r²SCAN run on Ta4InAlC2 (P-6m2) finished: Drude plasma frequency = 4.74 eV, rms band velocity at the Fermi level = 5.80 ×10⁵ m/s, ρ·λ = 13.7 ×10⁻¹⁶ Ω m², lowest plasma frequency ω_p = 2.52 eV, highest plasma frequency ω_p in any direction = 5.52 eV, electrical resistivity times electron mean free path (ρ·λ) for transport along the best axis = 10.3 ×10⁻¹⁶ Ω m²
r²SCAN run on FeIr2 (Cmcm) finished: Drude plasma frequency = 4.35 eV, rms band velocity at the Fermi level = 3.38 ×10⁵ m/s, ρ·λ = 10.0 ×10⁻¹⁶ Ω m², lowest plasma frequency ω_p = 2.86 eV, highest plasma frequency ω_p in any direction = 6.23 eV, electrical resistivity times electron mean free path (ρ·λ) for transport along the best axis = 5.66 ×10⁻¹⁶ Ω m²
r²SCAN run on CeCrGe₃ (P6₃/mmc) finished: Drude plasma frequency = 1.76 eV, rms band velocity at the Fermi level = 2.69 ×10⁵ m/s, ρ·λ = 46.0 ×10⁻¹⁶ Ω m², lowest plasma frequency ω_p = 1.14 eV, highest plasma frequency ω_p in any direction = 2.00 eV, electrical resistivity times electron mean free path (ρ·λ) for transport along the best axis = 36.6 ×10⁻¹⁶ Ω m²
r²SCAN run on Y₂Ag₂Al₃ (C2/m) finished: Drude plasma frequency = 3.41 eV, rms band velocity at the Fermi level = 4.89 ×10⁵ m/s, ρ·λ = 22.0 ×10⁻¹⁶ Ω m², lowest plasma frequency ω_p = 2.83 eV, highest plasma frequency ω_p in any direction = 3.80 eV, electrical resistivity times electron mean free path (ρ·λ) for transport along the best axis = 17.4 ×10⁻¹⁶ Ω m²
r²SCAN+rVV10 run on Cs₂CuRuCl₆ (P-3m1) finished: Drude plasma frequency = 0.30 eV, rms band velocity at the Fermi level = 0.85 ×10⁵ m/s, ρ·λ = 525 ×10⁻¹⁶ Ω m², lowest plasma frequency ω_p = 0.22 eV, highest plasma frequency ω_p in any direction = 0.42 eV, electrical resistivity times electron mean free path (ρ·λ) for transport along the best axis = 309 ×10⁻¹⁶ Ω m²
r²SCAN run on ScFeC (Cmmm) finished: Drude plasma frequency = 1.84 eV, rms band velocity at the Fermi level = 1.88 ×10⁵ m/s, ρ·λ = 30.4 ×10⁻¹⁶ Ω m², lowest plasma frequency ω_p = 1.26 eV, highest plasma frequency ω_p in any direction = 2.46 eV, electrical resistivity times electron mean free path (ρ·λ) for transport along the best axis = 18.9 ×10⁻¹⁶ Ω m²
r²SCAN run on CeRh₆Si₄ (P-6m2) finished: Drude plasma frequency = 2.58 eV, rms band velocity at the Fermi level = 3.25 ×10⁵ m/s, ρ·λ = 25.5 ×10⁻¹⁶ Ω m², lowest plasma frequency ω_p = 2.53 eV, highest plasma frequency ω_p in any direction = 2.61 eV, electrical resistivity times electron mean free path (ρ·λ) for transport along the best axis = 25.3 ×10⁻¹⁶ Ω m²
r²SCAN run on Ti₂Rh₅Si (Pbam) finished: Drude plasma frequency = 2.60 eV, rms band velocity at the Fermi level = 2.91 ×10⁵ m/s, ρ·λ = 22.2 ×10⁻¹⁶ Ω m², lowest plasma frequency ω_p = 1.96 eV, highest plasma frequency ω_p in any direction = 3.22 eV, electrical resistivity times electron mean free path (ρ·λ) for transport along the best axis = 14.3 ×10⁻¹⁶ Ω m²
r²SCAN run on Sc₄SiCSb (Cmcm) finished: Drude plasma frequency = 2.23 eV, rms band velocity at the Fermi level = 2.34 ×10⁵ m/s, ρ·λ = 25.1 ×10⁻¹⁶ Ω m², lowest plasma frequency ω_p = 2.08 eV, highest plasma frequency ω_p in any direction = 2.35 eV, electrical resistivity times electron mean free path (ρ·λ) for transport along the best axis = 22.7 ×10⁻¹⁶ Ω m²
r²SCAN run on Ca₂PdSn₂ (P4/mbm) finished: Drude plasma frequency = 2.80 eV, rms band velocity at the Fermi level = 5.53 ×10⁵ m/s, ρ·λ = 37.1 ×10⁻¹⁶ Ω m², lowest plasma frequency ω_p = 2.08 eV, highest plasma frequency ω_p in any direction = 3.10 eV, electrical resistivity times electron mean free path (ρ·λ) for transport along the best axis = 32.7 ×10⁻¹⁶ Ω m²
r²SCAN run on YRh₂Al₁₀ (Cmcm) finished: Drude plasma frequency = 2.62 eV, rms band velocity at the Fermi level = 3.67 ×10⁵ m/s, ρ·λ = 29.4 ×10⁻¹⁶ Ω m², lowest plasma frequency ω_p = 2.19 eV, highest plasma frequency ω_p in any direction = 2.97 eV, electrical resistivity times electron mean free path (ρ·λ) for transport along the best axis = 22.6 ×10⁻¹⁶ Ω m²
r²SCAN run on TaNb₂Mn₉ (R-3m) finished: Drude plasma frequency = 1.20 eV, rms band velocity at the Fermi level = 1.01 ×10⁵ m/s, ρ·λ = 38.1 ×10⁻¹⁶ Ω m², lowest plasma frequency ω_p = 1.09 eV, highest plasma frequency ω_p in any direction = 1.26 eV, electrical resistivity times electron mean free path (ρ·λ) for transport along the best axis = 36.3 ×10⁻¹⁶ Ω m²
r²SCAN run on W₂NiP₃ (C2/m) finished: Drude plasma frequency = 2.80 eV, rms band velocity at the Fermi level = 3.38 ×10⁵ m/s, ρ·λ = 22.5 ×10⁻¹⁶ Ω m², lowest plasma frequency ω_p = 2.30 eV, highest plasma frequency ω_p in any direction = 3.38 eV, electrical resistivity times electron mean free path (ρ·λ) for transport along the best axis = 16.3 ×10⁻¹⁶ Ω m²
r²SCAN run on ZrPdZn (Cmcm) finished: Drude plasma frequency = 3.88 eV, rms band velocity at the Fermi level = 4.02 ×10⁵ m/s, ρ·λ = 14.6 ×10⁻¹⁶ Ω m², lowest plasma frequency ω_p = 3.63 eV, highest plasma frequency ω_p in any direction = 4.20 eV, electrical resistivity times electron mean free path (ρ·λ) for transport along the best axis = 13.3 ×10⁻¹⁶ Ω m²
r²SCAN run on Ba₂PtAu₆Bi (C2/m) finished: Drude plasma frequency = 2.81 eV, rms band velocity at the Fermi level = 4.94 ×10⁵ m/s, ρ·λ = 33.8 ×10⁻¹⁶ Ω m², lowest plasma frequency ω_p = 2.32 eV, highest plasma frequency ω_p in any direction = 3.08 eV, electrical resistivity times electron mean free path (ρ·λ) for transport along the best axis = 28.8 ×10⁻¹⁶ Ω m²
r²SCAN run on Ti₂AlSn₃ (Amm2) finished: Drude plasma frequency = 2.84 eV, rms band velocity at the Fermi level = 3.95 ×10⁵ m/s, ρ·λ = 26.5 ×10⁻¹⁶ Ω m², lowest plasma frequency ω_p = 2.21 eV, highest plasma frequency ω_p in any direction = 3.70 eV, electrical resistivity times electron mean free path (ρ·λ) for transport along the best axis = 17.0 ×10⁻¹⁶ Ω m²
r²SCAN run on La₂Ir₂Sn (Immm) finished: Drude plasma frequency = 3.41 eV, rms band velocity at the Fermi level = 3.90 ×10⁵ m/s, ρ·λ = 17.8 ×10⁻¹⁶ Ω m², lowest plasma frequency ω_p = 2.93 eV, highest plasma frequency ω_p in any direction = 4.03 eV, electrical resistivity times electron mean free path (ρ·λ) for transport along the best axis = 12.8 ×10⁻¹⁶ Ω m²
r²SCAN run on La2Al3Sn3 (Pmmm) finished: Drude plasma frequency = 5.76 eV, rms band velocity at the Fermi level = 7.82 ×10⁵ m/s, ρ·λ = 12.6 ×10⁻¹⁶ Ω m², lowest plasma frequency ω_p = 5.13 eV, highest plasma frequency ω_p in any direction = 6.25 eV, electrical resistivity times electron mean free path (ρ·λ) for transport along the best axis = 11.2 ×10⁻¹⁶ Ω m²
r²SCAN run on Hf₅CoSn₃ (P6₃/mcm) finished: Drude plasma frequency = 2.84 eV, rms band velocity at the Fermi level = 3.03 ×10⁵ m/s, ρ·λ = 20.2 ×10⁻¹⁶ Ω m², lowest plasma frequency ω_p = 1.90 eV, highest plasma frequency ω_p in any direction = 4.12 eV, electrical resistivity times electron mean free path (ρ·λ) for transport along the best axis = 10.1 ×10⁻¹⁶ Ω m²
r²SCAN run on MgNbRhIr (F-43m) finished: Drude plasma frequency = 3.98 eV, rms band velocity at the Fermi level = 3.39 ×10⁵ m/s, ρ·λ = 11.1 ×10⁻¹⁶ Ω m²
r²SCAN+rVV10 run on Co2Te3Se (C2/m) finished: Drude plasma frequency = 3.83 eV, rms band velocity at the Fermi level = 4.99 ×10⁵ m/s, ρ·λ = 17.7 ×10⁻¹⁶ Ω m², lowest plasma frequency ω_p = 2.71 eV, highest plasma frequency ω_p in any direction = 4.61 eV, electrical resistivity times electron mean free path (ρ·λ) for transport along the best axis = 12.0 ×10⁻¹⁶ Ω m²
r²SCAN run on Ti₅NbRh₂ (I4/mmm) finished: Drude plasma frequency = 3.62 eV, rms band velocity at the Fermi level = 3.25 ×10⁵ m/s, ρ·λ = 13.6 ×10⁻¹⁶ Ω m², lowest plasma frequency ω_p = 3.30 eV, highest plasma frequency ω_p in any direction = 4.20 eV, electrical resistivity times electron mean free path (ρ·λ) for transport along the best axis = 9.53 ×10⁻¹⁶ Ω m²
r²SCAN run on TiPd2Pt (P4/mmm) finished: Drude plasma frequency = 2.67 eV, rms band velocity at the Fermi level = 4.38 ×10⁵ m/s, ρ·λ = 36.4 ×10⁻¹⁶ Ω m², lowest plasma frequency ω_p = 2.56 eV, highest plasma frequency ω_p in any direction = 2.73 eV, electrical resistivity times electron mean free path (ρ·λ) for transport along the best axis = 33.8 ×10⁻¹⁶ Ω m²
r²SCAN run on W2MoMnB4 (Pmm2) finished: Drude plasma frequency = 4.78 eV, rms band velocity at the Fermi level = 5.44 ×10⁵ m/s, ρ·λ = 12.5 ×10⁻¹⁶ Ω m², lowest plasma frequency ω_p = 4.20 eV, highest plasma frequency ω_p in any direction = 5.59 eV, electrical resistivity times electron mean free path (ρ·λ) for transport along the best axis = 8.67 ×10⁻¹⁶ Ω m²
r²SCAN run on Mg4PdAg2Au (R-3m) finished: Drude plasma frequency = 7.16 eV, rms band velocity at the Fermi level = 11.0 ×10⁵ m/s, ρ·λ = 11.1 ×10⁻¹⁶ Ω m², lowest plasma frequency ω_p = 6.27 eV, highest plasma frequency ω_p in any direction = 7.57 eV, electrical resistivity times electron mean free path (ρ·λ) for transport along the best axis = 10.2 ×10⁻¹⁶ Ω m²
r²SCAN run on Ti₂Rh₉Pd (P4/mmm) finished: Drude plasma frequency = 4.72 eV, rms band velocity at the Fermi level = 3.73 ×10⁵ m/s, ρ·λ = 9.29 ×10⁻¹⁶ Ω m², lowest plasma frequency ω_p = 3.45 eV, highest plasma frequency ω_p in any direction = 5.23 eV, electrical resistivity times electron mean free path (ρ·λ) for transport along the best axis = 7.61 ×10⁻¹⁶ Ω m²
r²SCAN run on LaRhPdSnSb (P4/nmm) finished: Drude plasma frequency = 4.43 eV, rms band velocity at the Fermi level = 6.11 ×10⁵ m/s, ρ·λ = 15.9 ×10⁻¹⁶ Ω m², lowest plasma frequency ω_p = 3.44 eV, highest plasma frequency ω_p in any direction = 4.85 eV, electrical resistivity times electron mean free path (ρ·λ) for transport along the best axis = 13.5 ×10⁻¹⁶ Ω m²
r²SCAN run on Sr₂Pd₃AgSb₄ (P-4m2) finished: Drude plasma frequency = 4.10 eV, rms band velocity at the Fermi level = 6.70 ×10⁵ m/s, ρ·λ = 20.4 ×10⁻¹⁶ Ω m², lowest plasma frequency ω_p = 3.41 eV, highest plasma frequency ω_p in any direction = 4.40 eV, electrical resistivity times electron mean free path (ρ·λ) for transport along the best axis = 17.6 ×10⁻¹⁶ Ω m²
r²SCAN run on NdCuGe₂ (Cmcm) finished: Drude plasma frequency = 3.50 eV, rms band velocity at the Fermi level = 6.61 ×10⁵ m/s, ρ·λ = 29.1 ×10⁻¹⁶ Ω m², lowest plasma frequency ω_p = 2.71 eV, highest plasma frequency ω_p in any direction = 3.99 eV, electrical resistivity times electron mean free path (ρ·λ) for transport along the best axis = 23.1 ×10⁻¹⁶ Ω m²
r²SCAN run on LiEuGdS₃ (C2/m) finished: Drude plasma frequency = 0.61 eV, rms band velocity at the Fermi level = 1.21 ×10⁵ m/s, ρ·λ = 326 ×10⁻¹⁶ Ω m², lowest plasma frequency ω_p = 0.07 eV, highest plasma frequency ω_p in any direction = 0.75 eV, electrical resistivity times electron mean free path (ρ·λ) for transport along the best axis = 185 ×10⁻¹⁶ Ω m²
r²SCAN run on NbNi14Sn (P4/mmm) finished: Drude plasma frequency = 2.69 eV, rms band velocity at the Fermi level = 1.92 ×10⁵ m/s, ρ·λ = 16.2 ×10⁻¹⁶ Ω m², lowest plasma frequency ω_p = 2.45 eV, highest plasma frequency ω_p in any direction = 2.80 eV, electrical resistivity times electron mean free path (ρ·λ) for transport along the best axis = 15.5 ×10⁻¹⁶ Ω m²
r²SCAN run on Y₆MgRu₅ (Immm) finished: Drude plasma frequency = 4.10 eV, rms band velocity at the Fermi level = 4.84 ×10⁵ m/s, ρ·λ = 15.1 ×10⁻¹⁶ Ω m², lowest plasma frequency ω_p = 3.85 eV, highest plasma frequency ω_p in any direction = 4.24 eV, electrical resistivity times electron mean free path (ρ·λ) for transport along the best axis = 13.6 ×10⁻¹⁶ Ω m²